Computed values

Calculations on NiPtIrHf (Pmmm) (on the lattice of TiIrPtNi) with rMS-RPBEl yield a density of states within about 0.2 eV of the Fermi level of 0.526 states/eV per atom, a mean Fermi velocity of 3.644 10⁵ m/s, a spin polarisation near the Fermi level of -25.11 % and a largest spin moment on one atom of 0.390 μB.
Calculations on Al3CoRu2Ti3 (P-62m) with HSE06 yield a density of states within about 0.2 eV of the Fermi level of 0.431 states/eV per atom.